We ran a search for hops corrected in HSE06 (with a learned potential, which alone relaxed some or all structures) on SnAl2MgN4 [P-421c] (ion: Cu, by: interstitial, directions: 1) and found that its lowest barrier to long-range interstitial Cu migration with the HSE06 hybrid functional is 2.30 eV.
When RaSnO3 [P63/mmc] (ion: Cu, by: interstitial, directions: 1) is calculated with a search for hops corrected in HSE06 (with a learned potential, which alone relaxed some or all structures), the lowest barrier to long-range interstitial Cu migration with the HSE06 hybrid functional is 3.20 eV.
When BeB2O4 [Pc] (ion: Cu, by: interstitial, directions: 1) is calculated with HSE06 (on a learned potential's structures, which DFT didn't relax again where its forces were small, with any size correction from that potential's own relaxations, and in HSE06's lattice), the lowest barrier to long-range interstitial Cu migration with the HSE06 hybrid functional is 3.93 eV.
We ran HSE06 (on a learned potential's structures, which DFT didn't relax again where its forces were small, with any size correction from that potential's own relaxations, and in HSE06's lattice) on Nb4Ta4Mn4MgO24 [P1] and found that its lowest barrier to long-range interstitial Cu migration with the HSE06 hybrid functional is 0.21 eV.
We ran a search for hops corrected in HSE06 (with a learned potential, which alone relaxed some or all structures) on V7Gd8O24 [P-1] (ion: Cu, by: interstitial, directions: 1) and found that its lowest barrier to long-range interstitial Cu migration with the HSE06 hybrid functional is 3.71 eV.
We ran a search for hops corrected in HSE06 (with a learned potential, which alone relaxed some or all structures) on Sc2YLuO6 [R-3] (ion: Cu, by: interstitial, directions: 1) and found that its lowest barrier to long-range interstitial Cu migration with the HSE06 hybrid functional is 1.59 eV.
We ran HSE06 (on a learned potential's structures, which DFT didn't relax again where its forces were small, with any size correction from that potential's own relaxations, and in HSE06's lattice) on AlMg2BiO6 [R3] (ion: Cu, by: interstitial, directions: 1) (remark: here with no correction for the supercell's size) and found that its lowest barrier to long-range interstitial Cu migration with the HSE06 hybrid functional is 0.96 eV.
We ran a search for hops corrected in HSE06 (with a learned potential, which alone relaxed some or all structures) on HfO2 [Pbca] and found that its lowest barrier to long-range interstitial Cu migration with the HSE06 hybrid functional is 1.94 eV.
We ran HSE06 (on a learned potential's structures, which DFT didn't relax again where its forces were small, with any size correction from that potential's own relaxations, and in HSE06's lattice) on kotoite-type Ni3B2O6 (ion: Cu, by: interstitial, directions: 1) and found that its lowest barrier to long-range interstitial Cu migration with the HSE06 hybrid functional is 1.29 eV.
We ran HSE06 (on a learned potential's structures, which DFT didn't relax again where its forces were small, with any size correction from that potential's own relaxations, and in HSE06's lattice) on Mg3(PO4)2 [Cmce] (ion: Cu, by: interstitial, directions: 1) and found that its lowest barrier to long-range interstitial Cu migration with the HSE06 hybrid functional is 1.89 eV.
When Mg2GaSbO6 [R3] (ion: Cu, by: interstitial, directions: 1) is calculated with HSE06 (on a learned potential's structures, which DFT didn't relax again where its forces were small, with any size correction from that potential's own relaxations, and in HSE06's lattice) (remark: here with no correction for the supercell's size), the lowest barrier to long-range interstitial Cu migration with the HSE06 hybrid functional is 0.89 eV.
When WSi2O6 [Pbcn] (ion: Cu, by: interstitial, directions: 1) is calculated with a search for hops corrected in HSE06 (with a learned potential, which alone relaxed some or all structures), the lowest barrier to long-range interstitial Cu migration with the HSE06 hybrid functional is 1.08 eV.